Computed values

When SrCaIr3Rh [R3m, no. 160] is calculated with DFT (LDA) (remark: doubtful: it includes the strain energy of another functional's geometry), the mixing enthalpy with respect to R-3m Sr2Ir3Rh and R-3m Ca2Ir3Rh is 10.28 meV/atom.